At the DFT-PBEsol level, SiWCN (P3m1) shows a C13 of 162.6 GPa, a C33 of 534.7 GPa, a C44 of 84.15 GPa, an unscreened plasma energy averaged over polarisation directions of 3.948 eV, a bare in-plane plasma frequency ω_p,ab of 4.369 eV and an ω_p ∥ c of 2.931 eV.

At the MACE-MPA-0 (machine-learned potential) level, η-Hf3N2 shows a formation energy per atom of -1.50 eV/atom.